[r2SCAN] Au2Cu3 (P4/m): density of states within about 0.4 eV of the Fermi level = 0.275 states/eV per atom
[r2SCAN] TaIrCo (P6_3/mmc): density of states within about 0.4 eV of the Fermi level = 0.640 states/eV per atom
[r²SCAN+rVV10] TiPt2Se3Te3 (P3m1), Bi substituting for Te (site 3 of 3), 1 in 12 (remark: doubtful: the cells may be in different spin or electronic states, so their differences needn't come from the stated change): density of states within about 0.4 eV of the Fermi level = 0.395 states/eV per atom, spin polarisation near the Fermi level = 29.81 %, net spin moment of the cell = 1.317 μB, largest spin moment on one atom = 0.488 μB
[mBEEF] MAX-phase Ta2GaC: density of states within about 0.4 eV of the Fermi level = 0.349 states/eV per atom
[PBEsol] Mn5Al8 (R3m), Cd-for-Al substitution (next to 9 Al and 3 Mn), 1-in-16 replacement (remark: doubtful): density of states within about 0.4 eV of the Fermi level = 0.614 states/eV per atom, spin polarisation near the Fermi level = -16.67 %, net spin moment of the cell = 10.67 μB, largest spin moment on one atom = 2.251 μB
[HSE06] AuCu2 (P6_3/mmc), Ag-for-Au substitution, 8.33% Ag-doped: density of states within about 0.4 eV of the Fermi level = 0.228 states/eV per atom
[HSE06] ZrTi7C4 (Pm), neutral C vacancy (site 1 of 3), calculated in a cell of 36 atoms: density of states within about 0.4 eV of the Fermi level = 0.506 states/eV per atom
[LDA] Pt9CuSn2 (P4/mmm): density of states within about 0.4 eV of the Fermi level = 0.765 states/eV per atom
[HSE06] SrRu2BGe2 (P4/mmm), K-for-Sr substitution, 1-in-4 replacement: density of states within about 0.4 eV of the Fermi level = 0.191 states/eV per atom
[PBEsol] L12 Cu3Al: density of states within about 0.4 eV of the Fermi level = 0.298 states/eV per atom
[PBEsol] ZrTi5Sn2 (Pmm2): density of states within about 0.4 eV of the Fermi level = 1.092 states/eV per atom, energy of mixing from Ti3Sn and Zr3Sn in the Pmmn structure = 28.42 meV/atom
[r²SCAN-L] In5P3As2 (C2/m), Ge substituting for P (site 2 of 2), 1 in 9: density of states within about 0.4 eV of the Fermi level = 0.477 states/eV per atom